First-principles data

Q: What does r2SCAN+rVV10 give for an MFM capacitor at 0 V (ferroelectric: tetragonal P4mm PbTiO3 (001), both electrodes: Cr (001)) (16 cation planes thick, ending in TiO2 below and PbO above, bcc Cr strained to fit the film, abrupt single-domain model, polarized toward the top interface, planes counted from the interface that the polarization points away from) (remark: not checked against measurements)?
A: The average atoms-in-molecules (AIM) charge per cation in cation layer 13 is 2.29 e, the average atoms-in-molecules (AIM) charge per cation in cation layer 14 is 1.42 e, the average atoms-in-molecules (AIM) charge per cation in cation layer 15 is 2.24 e and the average atoms-in-molecules (AIM) charge per cation in cation layer 16 is 0.72 e.

Task: estimate the RPBE result for a single Ti atom adsorbed at an A-type, square-microfaceted step of Mg(0001) (remark: the same calculation in r2SCAN+rVV10 missed its lab check on metal adatoms; the adatom is metastable, as it's lower once it enters or rearranges the surface).
Answer: adsorption energy of the adatom attached to the step from the lower terrace, free-atom reference (negative = bound) -2.769 eV

Task: estimate the PBE0-D4//rev-vdW-DF2 result for solid Sn3(Me)6S3 (molecular crystal, space group P21/c, 8 formula units per primitive cell) (remark: the same calculation in rev-vdW-DF2 missed its lab check on differences between like compounds; melting and decomposition are ignored; this method overstates metal-organics' vapor pressures, on average over tenfold).
Answer: log10 of the 25 °C saturation vapor pressure in Pa -3.0, log10 of the 75 °C saturation vapor pressure in Pa -0.1, log10 of the 125 °C saturation vapor pressure in Pa 2.0, log10 of the 175 °C saturation vapor pressure in Pa 3.6 and sublimation temperature at 1 Torr vapor pressure 401 K

Q: What does HSE06 on r2SCAN geometries give for an O atom (bonded to 2 In, 1 Ga and 1 Zn at 1.95 to 2.22 Å) in amorphous multicomponent oxide with In, Ga and Zn cations in a mole ratio of 3:1:1 (defect-free, quenched sample 8) (remark: such values missed their lab check; a learned potential made the glass)?
A: The C_Q(¹⁷O) is -2.43 MHz.

Q: What does DFT-PBEsol give for cubic NbC (Fm-3m, No. 225) (in shear on (110) along [1-10], other stresses relaxed) (remark: past the first instability in r2SCAN)?
A: The τ_true(γ = 10.5%) is 27.9 GPa, the τ_true(γ = 14%) is 33.9 GPa, the τ_true(γ = 17.5%) is 37.6 GPa, the τ_true(γ = 21%) is 38.9 GPa and the τ_true(γ = 24.5%) is 38.0 GPa.

Q: What does harmonic transition-state theory on r2SCAN+rVV10//rev-vdW-DF2 give for the reaction CHCHCHCC* → CHCHCH* + C2* on Al/Cu-terminated η2-CuAl(001) (axes b < c < a) (remark: the same calculation in rev-vdW-DF2 missed its lab check on barriers; the surface itself rearranges)?
A: The log10 of the forward rate constant in s⁻¹ at 200 °C is 3.8, the log10 of the forward rate constant in s⁻¹ at 300 °C is 5.5, the log10 of the forward rate constant in s⁻¹ at 400 °C is 6.7 and the log10 of the reverse rate constant in s⁻¹ at 300 °C, per site at unit coverages is 5.3.

Task: estimate the r2SCAN+rVV10 result for the etch step (*N)2(*NH)Si(OCH3) + HCl(g) → (*N)2(*NH)SiCl + CH3OH(g) (HCl replacing OCH3) on NH2/NH-terminated β-Si3N4(0001) (6.0 NH2/nm², 6.0 NH/nm²) (1.50 nm² cell) (remark: the saddle may be that of another motion).
Answer: Si-Cl distance at the transition state (a bond that the reaction forms) 3.24 Å, O-H distance at the transition state (a bond that the reaction forms) 1.00 Å, chlorine–hydrogen separation in the transition state for the bond that breaks 1.92 Å and silicon–oxygen separation in the transition state for the bond that breaks 3.07 Å

Task: estimate the r2SCAN+rVV10 result for the etch step F2(g) → F (on a further Si) + F (on its neighbour Si), with the surface's Si-Si and Si-Si parted, and Si-Si formed (the first reaction of F2 near the Si-Si back bond of (*Si)2(*SiH)SiH) on H-terminated Si(100)-(2×1), one H per dimer atom (1.18 nm² cell) (remark: this method missed its lab check on barriers; another bond may react more easily; no saddle was found).
Answer: barrier height measured from the initial state of the reaction path 0.00 eV

Task: estimate the ωB97M-V/SMD//B3LYP-D4 result for the third transition state in the aqueous cleavage of the Ti-O bond of Ti(OH)3-OSi(OH)3 (a cluster model of a silicate of Ti) by HF (3 further explicit waters, etchant at 1 mol/L, a path on which the metal first binds the new group; at this point: Ti-O breaks).
Answer: charge of the central Ti in Knizia's intrinsic atomic orbital scheme 1.43 e

Q: What does r2SCAN ΔSCF give for an O atom (neighbours Ga at 1.85 Å (which has 4 O), Ga at 1.87 Å (5 O), Ga at 1.93 Å (5 O)) in amorphous InGaO_x (In/Ga = 1/5) (defect-free, quenched sample 3) (remark: not checked against measurements; a learned potential made the glass)?
A: The core-electron binding energy shift ΔCEBE of O 1s from the O mean in the defect-free film is 0.09 eV.

Q: What does DFT-r2SCAN give for an O vacancy near the interface of the (001) face of monoclinic HfO2 on amorphous SiO2 (2.2 Å into the amorphous SiO2 from interface 1, total charge 0, reaction: among the atoms of Si-Si + NH3, a step that breaks Si-Si and N-H and forms Hf-O, Hf-N, Hf-O, Si-O and Si-H) (remark: one path at one site in one model; not checked against measurements)?
A: The energy difference between final and initial states, E_f − Ei is -2.27 eV.

Task: estimate the r2SCAN+rVV10 on rev-vdW-DF2 geometries result for an ordered monolayer of the phosphonic acid C10H6F17O3P (R-PO(OH)2 → RPO3H* + ½ H2, R = 1H,1H,2H,2H-perfluorodecyl) on clean aluminum (111) surface (2.42 molecules per nm², 1 per cell) (remark: this kind of calculation missed its lab check; such changes were mostly too negative; a thicker slab binds a little more weakly).
Answer: work function shift relative to the uncoated surface -0.13 eV

Q: What does r2SCAN+rVV10 with HSE06 band edges give for a chromium interstitial defect in tetragonal ordered AlSb0.5As0.5 (P-4m2, No. 115) (an ordered alloy, in the growth that favours it most, with chemical potentials relative to the elements of -0.13 eV for Cr) (remark: a lower state may be missing; an unsure finite-size correction; not checked against measurements)?
A: The defect formation energy ΔHD,q (q = +3, EF = EV) is 0.96 eV.

Task: estimate the DFT-r2SCAN result for substitutional palladium on the aluminum site in rhombohedral LaAlO3.
Answer: Bader charge on Pd for defect charge state q = +1 1.52 e, Bader charge on Pd for defect charge state q = 0 1.28 e, Bader charge on Pd for defect charge state q = -1 1.03 e and Bader charge on Pd for defect charge state q = -3 0.20 e

Task: estimate the r2SCAN+rVV10 result for the reaction ZnEt2 → ZnEt* + Et* (dissociative adsorption) on h-BN monolayer (1.35 nm² cell) (remark: so low a frequency is only rough).
Answer: lower bound on the imaginary barrier frequency ω‡ 121 cm⁻¹

Q: What does HSE06-D3(BJ)//r2SCAN+rVV10 give for the reaction Al(THF)2* + 3 F* → AlF3(THF)2(g) at the added Al atom (originally bonded to 5 F) on α-AlF3(01-12) + 1 AlF3 (1.92 nm² cell) (remark: not checked against measurements; a state may be metastable)?
A: The etch product desorption energy is 3.40 eV.

Q: What does DFT-r2SCAN give for Al,Cl-codoped polar orthorhombic ZrO2 (Pca2₁) with Al on 3.12% of cation sites and Cl on 1.56% of anion sites (stress-free, one quasi-random Zr31AlO63Cl cell, uniform polarization reversal through the tetragonal structure) (remark: not checked against measurements)?
A: The polarisation switching barrier is 33.0 meV per formula unit, the energy difference between the reversed and initial states at fixed dopant positions is 24.9 meV per formula unit and the c-axis spontaneous polarization, half the polarization change on switching is 42.7 μC/cm2.

Q: What does PBEsol on r2SCAN geometries give for substitutional calcium on the molybdenum site in hexagonal MoP (P-6m2, No. 187) (remark: not checked against measurements)?
A: The defect formation energy of dissolved Ca, chemical potentials fixed by bulk Ca and bulk Mo is 1.68 eV.

Task: estimate the RPBE//r2SCAN+rVV10 result for the ligand transfer F* + SiCl4 → Cl* + SiFCl3, which hands Cl to a top Ga atom (originally bonded to 5 F) on GaF3(01-12) at its fivefold site (2.01 nm² cell) (remark: r2SCAN+rVV10 missed its lab check on barriers).
Answer: forward activation barrier starting from the adsorbed reactant 0.70 eV, ETS − E_separated reactants 1.13 eV and ETS − E_products(ads) 0.61 eV

Q: What does DFT-PBEsol give for Al diffusion along the Σ13 (31-40)[0001] symmetric tilt grain boundary in hcp Ru (remark: the same calculation in r2SCAN missed its lab check)?
A: The vacancy-mediated migration barrier of substitutional Al on Ru sites along [0001], as an Al–vacancy pair is 1.65 eV, the vacancy-mediated migration barrier of substitutional Al on Ru sites along [5-720], as an Al–vacancy pair is 1.71 eV, the aluminum interstitial or interstitialcy migration barrier in the [0001] direction is 1.57 eV and the aluminum interstitial or interstitialcy migration barrier in the [5-720] direction is 2.23 eV.

Q: What does RPBE + harmonic transition-state theory on rescaled rev-vdW-DF2 geometries and vibrations give for O penetration into Cu(100) (the most weakly bound atom of an adsorbed layer of 5.1 O atoms/nm² (3 per cell), with the others left on the surface, from its most stable site on the surface to that up to 2.15 Å deep) (remark: not checked against measurements)?
A: The decadic logarithm of the 200 °C rate coefficient in s⁻¹ is -4.5, the decadic logarithm of the 300 °C rate coefficient in s⁻¹ is -1.4 and the decadic logarithm of the 400 °C rate coefficient in s⁻¹ is 0.7.

Task: estimate the r2SCAN+rVV10 result for the reaction Al-O-H* + GaMe3 → Al-O-GaMe2* + CH4 (next cycle's ligand exchange; following O-H* + AlMe3 → O-AlMe2* + CH4 and then O-AlMe2* + H2O → O-AlMe(OH)* + CH4 and then O-AlMe(OH)* + H2O → O-Al(OH)2* + CH4; the grafted Al is bonded to one O and one OH of the surface) on α-cristobalite SiO2(101) with a single-silanol surface concentration of 4.9 × 10¹⁴ cm⁻² (1.63 nm² cell) (remark: the reference surface relaxed to a lower form; the starting fragment isn't quite the equation's).
Answer: ZPE(TS) − ZPE(adsorbed reactants) -0.12 eV, ZPE contribution to the barrier height measured from the separated reactants -0.05 eV, zero-point energy correction to the adsorption energy before reaction 0.07 eV and ZPE(separated products) − ZPE(separated reactants) 0.01 eV

Q: What does r2SCAN+rVV10 give for polar Pca2₁ HfO2 containing Ba on 6.25% of cation sites together with compensating O-site vacancies on 3.12% of O sites ((111) film at 0% biaxial strain, one quasi-random Hf30Ba2O62 cell)?
A: The Z*(Ba), mean is 2.86 e, the Z*(Hf), mean is 5.16 e and the Z*(O), mean is -2.59 e.

Task: estimate the LAK on r2SCAN geometries result for an In atom (bonded to 4 O; to 5 O without the defect; 2.60 Å from the defect) at an O vacancy (charge +2; the missing O was bonded to 1 In and 3 Zn; nearest metals Zn at 2.2 Å, Zn at 2.2 Å, In at 2.6 Å, Zn at 2.6 Å and Zn at 3.5 Å) in amorphous In-Zn oxide (In:Zn = 1:3) (remark: such values missed their lab check, which had only other elements; a learned potential made the glass).
Answer: QCC C_Q for In-115 -288 MHz

Task: estimate the DFT-r2SCAN result for cubic ZnSe (F-43m, No. 216) (in shear on (111) along [1-10], other stresses relaxed).
Answer: relative volume change at 42% shear strain -5.6 % and relative volume change at 45.5% shear strain -6.5 %

Q: What does DD-PBE0 on r2SCAN geometries give for an added Al atom in a-GeS2 (charge +1, Fermi level at mid-gap, mean over cells' lowest sites) (remark: not checked against measurements; a learned potential made the glass; the guest binds to a flaw of the glass in some cells)?
A: The incorporation energy relative to an isolated Al atom is -5.73 eV.

Task: estimate the LC-ωPBE-D3(BJ)/SMD//B3LYP-D4 result for neutral Si–Ge bond hydrolysis in SiH2(GeH3)–GeH3 (SiGe cluster model) in water (4 further explicit waters, in pure water, direct path with no adduct) (remark: this method missed its lab check).
Answer: reactant-complex free energy at 25 °C, referenced to the free reactants 20.7 kJ/mol, Gibbs free energy ΔG of transition state 1 (where Si–O forms, Si–Ge breaks and H is transferred) relative to the reactants at infinite separation at 25 °C 138.0 kJ/mol, Gibbs free energy of the intermediate (bond cleaved, new group on the central atom) relative to the separated reactants at 25 °C 114.8 kJ/mol, free energy of the second transition state (2 hydrogen transfers) with respect to the isolated reactants at 25 °C 116.8 kJ/mol and relative Gibbs energy of the post-reaction complex (25 °C, separated reactants as zero) -22.4 kJ/mol

Task: estimate the PBEsol on HSE06 geometries result for a molybdenum interstitial defect in GaN (charge +2, spin 1, about Cs symmetry, nucleus: Ga with 4 N at 1.83 to 2.06 Å and 1 Mo at 2.43 Å, 2.43 Å from the atom with the most spin, mean of 2 alike).
Answer: ⁶⁹Ga nuclear quadrupole coupling eQV_zz/h -59.2 MHz and net unpaired spin inside the atomic Voronoi polyhedron 0.029 electrons

Task: estimate the BEEF-vdW on rescaled rev-vdW-DF2 geometries result for outward diffusion of F at the Si-terminated Mo3Si(110) surface (the most weakly bound atom of an adsorbed layer of 10.3 F atoms/nm² (7 per cell), with the others left on the surface, from its most stable site up to 2.15 Å deep to that on the surface) (remark: not checked against measurements; the saddle leads to a state with another adatom moved).
Answer: effective barrier for the overall process, ZPE not included 0.20 eV

Q: What does DFT-r2SCAN give for an O vacancy with added H near the interface of amorphous Hf0.5Zr0.5O2 on amorphous SiO2 (0.3 Å into the amorphous Hf0.5Zr0.5O2 from interface 1) (remark: one site in one model; includes a wider rearrangement of the stack; its depth differs with its charge; not checked against measurements)?
A: The dissociation energy for release of a free H atom, EF = E_CBM of a-Hf0.5Zr0.5O2 is 3.65 eV.

Q: What does HSE06 ΔSCF give for a Si atom (bonded to 3 O at 1.59 to 1.89 Å and 1 Si at 2.35 Å; 3.3 Å from the defect's centre; 0.6 Å into the amorphous SiO2 from the interface) at a Si dangling bond (backed by three O) (charge +1; 1.0 Å into the amorphous SiO2 from the interface) in a stack of SiO2/Si(111) (model 2) (remark: atoms' shifts narrowly missed their lab check; one small model of the interface; the frozen core made Si's shifts 12% too large in test molecules; includes this model's interface dipole)?
A: The silicon 2p core-electron binding energy relative to its average inside the Si with the defect absent is 3.80 eV.

Task: estimate the HSE06 on r2SCAN+rVV10 geometries result for 2D NbOI2 (monolayer, NbOI2 prototype) (at -1% biaxial strain, relaxed from a polar start) (remark: not checked against measurements).
Answer: absolute Γ-point VBM position (referenced to the vacuum above) -5.836 eV and CBM energy at the Y point referenced to the top-surface vacuum level -4.238 eV